{"compound": "orthorhombic SnCd2MgO4", "space_group": "Imm2, #44", "system": "at 20 GPa", "method": "PET-MAD-S 1.6 (machine-learned potential)", "volume [Å³ per atom]": 11.8}
{"compound": "tetragonal IrCoTa2Si2", "space_group": "P-4m2, #115", "method": "SevenNet-0 (machine-learned potential)", "volume [Å³ per atom]": 16.3}
{"compound": "monoclinic Ga3Co2Mg2", "space_group": "C2/m, #12", "system": "+2% biaxial strain in the (001) plane", "method": "PET-OMat-S (machine-learned potential)", "volume [Å³ per atom]": 16.0}
{"compound": "rhombohedral Co3Ru2Si10", "space_group": "R-3m, #166", "system": "at 2.5 GPa", "method": "DFT-PBEsol", "volume [Å³ per atom]": 13.2}
{"compound": "triclinic PtNi3La4O10", "space_group": "P-1, #2", "method": "PET-OMat-S (machine-learned potential)", "volume [Å³ per atom]": 13.5}
{"compound": "orthorhombic Ni7PtCoFe3", "space_group": "Pmmm, #47", "system": "+0.5% biaxial strain in the (001) plane", "method": "DFT-HSE06", "volume [Å³ per atom]": 11.8}
{"compound": "rhombohedral Mn5Ge", "space_group": "R32, #155", "method": "DFT-PBEsol", "remark": "not the ground state", "volume [Å³ per atom]": 10.9}
{"compound": "trigonal Sn2CaTe3", "space_group": "P-3m1, #164", "system": "-1% biaxial strain in the (0001) plane", "method": "PET-OMat-S (machine-learned potential)", "volume [Å³ per atom]": 32.9}